First-principles data

formula  symmetry  method  plasma energy ħω_p [eV]  rms Fermi velocity ⟨v_F²⟩^(1/2) [×10⁵ m/s]  ρλ [×10⁻¹⁶ Ω m²]  minimum plasma energy ħω_p [eV]  maximum Drude plasma frequency [eV]  ρλ along the most favorable axis [×10⁻¹⁶ Ω m²]
Pt<sub>2</sub>Ni  Pnma  r2SCAN  5.22  4.89  10.5  4.10  6.77  6.32
Ru<sub>2</sub>Sr<sub>2</sub>Ge<sub>2</sub>C  C2/m  r2SCAN  3.37  5.37  24.2  2.14  4.20  15.9
PdRhLa<sub>3</sub>  P2<sub>1</sub>/c  r2SCAN  1.81  2.07  34.0  1.68  1.98  28.6
Ca2Os3B5  C2  r2SCAN  2.60  3.26  25.8  1.99  2.88  21.1